With PBEsol+D3(BJ), we obtain for a neutral Br vacancy in Li2ClBr [P-4m2] (32-atom cell, from the pure elements) (remark: doubtful: it includes the strain energy of another functional's geometry) a ΔE<sub>f</sub> of 4.78 eV.
With MS-B86bl, we obtain for a neutral vacant aluminum site (Vac<sub>Al</sub>) in AlPdPt<sub>6</sub> [P4/mmm, no. 123] (relative to the pure elements, supercell of 32 atoms) (remark: doubtful) a ΔE<sub>f</sub> of 3.75 eV.
With r2SCAN, we obtain for a neutral vacant titanium site (Vac<sub>Ti</sub>) (site 1 of 3) in AlRu<sub>6</sub>Ti<sub>5</sub> [Immm, no. 71] (relative to the pure elements, supercell of 24 atoms) a ΔE<sub>f</sub> of 5.18 eV.
Calculations on a neutral Ag interstitial in AuAg$_5$Te$_8$ [I$\bar{4}$] (28-atom simulation cell, with respect to the elemental phases) with PBEsol yield a ΔE<sub>f</sub> of 0.02 eV.
With SOGGA11, we obtain for a neutral Pt vacancy in Co3Pt [I4/mmm] (32-atom cell, Co-rich) (remark: doubtful: it includes the strain energy of another functional's geometry) a ΔE<sub>f</sub> of 1.51 eV.
With optPBE-vdW, we obtain for a neutral Al vacancy in In5Al [Cmmm] (36-atom cell, Al-rich) (remark: doubtful: it includes the strain energy of another functional's geometry) a ΔE<sub>f</sub> of -0.14 eV.
With PBEsol, we obtain for a neutral Ag vacancy in Mg2AgO6I [R3] (40-atom cell, from the pure elements) a ΔE<sub>f</sub> of 0.55 eV.
Calculations on a neutral N vacancy (next to 6 Zr) in Zr3TaN4 [R-3m] (32-atom cell, from the pure elements) with PBEsol yield a ΔE<sub>f</sub> of 3.42 eV.
With r2SCAN, we obtain for a neutral vacant fluorine site (Vac<sub>F</sub>) in AlHgCsF<sub>6</sub> [P312, no. 149] (relative to the pure elements, supercell of 27 atoms) a ΔE<sub>f</sub> of 3.83 eV.
With PBEsol, we obtain for the neutral strontium self-interstitial (Sr<sub>i</sub>) in ZnCu<sub>4</sub>Sr<sub>2</sub>Si<sub>3</sub> [P-4m2, no. 115] (relative to the pure elements, supercell of 30 atoms) a ΔE<sub>f</sub> of 4.04 eV.
Calculations on a neutral vacant iridium site (Vac<sub>Ir</sub>) in Zn<sub>3</sub>IrSc<sub>4</sub> [P4/mmm, no. 123] (relative to the pure elements, supercell of 32 atoms) with MS-B86bl (remark: doubtful: it includes the strain energy of another functional's geometry) yield a ΔE<sub>f</sub> of 2.72 eV.
With SOGGA, we obtain for a neutral Hf vacancy (site 3 of 3) in Hf3Zr2CN4 [R3m] (30-atom cell, from the pure elements) (remark: doubtful: it includes the strain energy of another functional's geometry) a ΔE<sub>f</sub> of 3.76 eV.
With HSE06, we obtain for a neutral Ge vacancy (site 1 of 2) in ZrGe5N8 [I-4] (28-atom cell, from the pure elements) (remark: doubtful: it includes the strain energy of another functional's geometry) a ΔE<sub>f</sub> of 8.28 eV.
Calculations on a neutral vacant titanium site (Vac<sub>Ti</sub>) (site 1 of 2) in IrTi<sub>3</sub> [Immm, no. 71] (36-atom host supercell, Ti-rich regime) with r²SCAN+SOC (remark: doubtful: it includes the strain energy of another functional's geometry) yield a ΔE<sub>f</sub> of 3.50 eV.
With LDA, we obtain for a neutral magnesium antisite on the iridium site (Mg<sub>Ir</sub>) in IrMgO<sub>4</sub> [P2<sub>1</sub>/c, no. 14] (relative to the pure elements, supercell of 24 atoms) (remark: doubtful: it includes the strain energy of another functional's geometry) a ΔE<sub>f</sub> of 0.35 eV.
With LDA, we obtain for a neutral In vacancy (13-fold site) in In2Al [Fddd] (36-atom cell, In-rich) (remark: doubtful: it includes the strain energy of another functional's geometry) a ΔE<sub>f</sub> of 0.67 eV.
With SevenNet-0 (machine-learned potential), we obtain for a neutral Te vacancy (next to 3 La, 2 Sc and 1 Y) in La3Y2ScTe6 [C2/m] (36-atom cell, from the pure elements) a ΔE<sub>f</sub> of 3.62 eV.
Calculations on a neutral vacant selenium site (Vac<sub>Se</sub>) (site 1 of 4) in TaZr<sub>2</sub>HfSe<sub>8</sub> [C2/m, no. 12] (relative to the pure elements, supercell of 24 atoms) with rVV10 yield a ΔE<sub>f</sub> of 3.55 eV.
Calculations on a neutral vacant bismuth site (Vac<sub>Bi</sub>) (site 2 of 2) in Bi<sub>2</sub>Mg<sub>2</sub>RbCs [P4mm, no. 99] (relative to the pure elements, supercell of 48 atoms) with HSE06 (remark: doubtful: it includes the strain energy of another functional's geometry) yield a ΔE<sub>f</sub> of 3.15 eV.
Calculations on a neutral Sr vacancy in SrCaMgPAs [Cmc21] (60-atom cell, from the pure elements) with PBEsol yield a ΔE<sub>f</sub> of 4.77 eV.
Calculations on a neutral vacant phosphorus site (Vac<sub>P</sub>) in Pt<sub>7</sub>CaSb<sub>2</sub>P<sub>2</sub> [I4/mmm, no. 139] (relative to the pure elements, supercell of 24 atoms) with HSE06 (remark: doubtful: it includes the strain energy of another functional's geometry) yield a ΔE<sub>f</sub> of 3.08 eV.
Calculations on a neutral vacant germanium site (Vac<sub>Ge</sub>) (site 8 of 10) in Ge<sub>10</sub>SiC [Cm, no. 8] (relative to the pure elements, supercell of 36 atoms) with r2SCAN yield a ΔE<sub>f</sub> of 1.92 eV.
Calculations on a neutral Pt vacancy (site 1 of 5) in La2Pt8P [Cm] (33-atom cell, from the pure elements) with r²SCAN+SOC (remark: doubtful: it includes the strain energy of another functional's geometry) yield a ΔE<sub>f</sub> of 1.38 eV.
With PBEsol, we obtain for a neutral vacant palladium site (Vac<sub>Pd</sub>) (next to 1 Al, 2 In and 9 Pd) in Al<sub>2</sub>InPd<sub>8</sub> [P-1, no. 2] (relative to the pure elements, supercell of 33 atoms) a ΔE<sub>f</sub> of 1.55 eV.
With HSE06, we obtain for a neutral Te vacancy (site 3 of 3) in Cd2Hg2STe3 [P1] (32-atom cell, from the pure elements) (remark: doubtful: it includes the strain energy of another functional's geometry) a ΔE<sub>f</sub> of 1.55 eV.
With r2SCAN, we obtain for a neutral palladium antisite on the tin site (Pd<sub>Sn</sub>) in Sn<sub>2</sub>AuPd<sub>3</sub>Sb<sub>6</sub> [R-3, no. 148] (relative to the pure elements, supercell of 24 atoms) a ΔE<sub>f</sub> of 0.41 eV.
With r²SCAN+rVV10, we obtain for a neutral gallium antisite on the rhodium site (Ga<sub>Rh</sub>) in GaRh<sub>4</sub>LiO<sub>8</sub> [F-43m, no. 216] (relative to the pure elements, supercell of 56 atoms) a ΔE<sub>f</sub> of -3.17 eV.
Calculations on a neutral vacant zinc site (Vac<sub>Zn</sub>) in ZnCd<sub>2</sub>SeTe<sub>2</sub> [I-4m2, no. 119] (relative to the pure elements, supercell of 30 atoms) with SCAN (remark: doubtful: it includes the strain energy of another functional's geometry) yield a ΔE<sub>f</sub> of 2.75 eV.
Calculations on a neutral antimony antisite on the gold site (Sb<sub>Au</sub>) in AuLa<sub>2</sub>Sb<sub>4</sub> [P-4m2, no. 115] (relative to the pure elements, supercell of 28 atoms) with MS0 (remark: doubtful) yield a ΔE<sub>f</sub> of 1.56 eV.
Calculations on a neutral copper antisite on the lanthanum site (Cu<sub>La</sub>) in Cu<sub>3</sub>PdLa<sub>2</sub>Ge<sub>4</sub> [P-4m2, no. 115] (relative to the pure elements, supercell of 30 atoms) with r2SCAN yield a ΔE<sub>f</sub> of 4.84 eV.
Calculations on a neutral vacant ruthenium site (Vac<sub>Ru</sub>) in Ru<sub>3</sub>Ta [P6<sub>3</sub>/mmc, no. 194] (24-atom host supercell, Ru-rich regime) with r2SCAN yield a ΔE<sub>f</sub> of 2.14 eV.
With r²SCAN+SOC, we obtain for a neutral Ir interstitial in IrGe4 [C2/c] (30-atom cell, Ir-rich) (remark: doubtful: the cells may differ in a second way, such as a distortion that only some of them made, so their differences needn't come from the stated change) a ΔE<sub>f</sub> of -0.12 eV.